Task: estimate the HLE17 result for MnOsAl (space group P4/nmm).
Answer: D(E) averaged from about 0.2 eV below to about 0.2 eV above EF 0.994 states/eV per atom